Computed values

Formula  Symmetry  Case  Method  Work function [eV]
BiSnLa(151) slab  Cmcm  -  r²SCAN+rVV10  3.71
Ta4AlC3  P63/mmc  (10-10) surface  r²SCAN  3.79
Cu2TlSe2S(110) slab  Cmc21  -  r²SCAN  5.38
orthorhombic triiron boride(021) slab  Pnma  -  r²SCAN  4.43
Co4FeTh(11-20) slab  P-6m2  -  r²SCAN  3.92
FeTiSi(140) slab  P-62m  -  r²SCAN  4.24
Ru2CaAs2(001) slab  I4/mmm  -  r²SCAN+rVV10  2.08
A15 IrTi3(110) slab  Pm-3n  -  GGA-PBEsol  3.40
L21 InTiCu2(210) slab  -  -  r²SCAN  4.24
NiNb4S8  P63/mmc  (0001) surface  r²SCAN+rVV10  5.20
Fe6Si2B(10-11) slab  P-62m  -  r²SCAN  4.14
InNi5(11-20) slab  P6/mmm  -  r²SCAN  4.61
Ti2AlB6  P6/mmm  (0001) surface  r²SCAN  4.73
Al2Co3Fe(102) slab  P4/mmm  -  r²SCAN  4.42
Al3Ta2Hf2(20-21) slab  P6/mmm  -  r²SCAN  3.90
Co2GeP(111) slab  P21/c  nonmagnetic calculation  r²SCAN  4.78
SnGaNi(110) slab  F-43m  nonmagnetic calculation  r²SCAN  4.63
Ga5CoGd(112) slab  P4/mmm  -  r²SCAN  4.16
EuMnO3  Pnma  (100) surface  r²SCAN  4.93
Ti5O2(22-1) slab  C2/c  -  r²SCAN  3.88
Sc4PdZn3  P4/mmm  (104) surface  r²SCAN  3.83
Zn11Zr3(100) slab  Immm  -  r²SCAN  4.58
MnMoP(012) slab  Pnma  -  r²SCAN  4.02
L21 GaNbCo2(111) slab  -  -  r²SCAN  4.75
PtCo3(221) slab  Pm-3m  -  r²SCAN  4.76
Mn4TmSi2(041) slab  Cmmm  -  r²SCAN  3.92
Cd7Zr(100) slab  Fm-3m  -  r²SCAN  3.93
HfSbTe(011) slab  Immm  -  r²SCAN  4.77
Ca2Al3Si  R-3m  (02-21) surface  r²SCAN  3.52
Ga2CuLi6(11-20) slab  R-3m  -  r²SCAN  2.97
V3N2  R-3c  (11-26) surface  r²SCAN  3.81
GaRuCo(0001) slab  P63/mmc  -  r²SCAN  3.95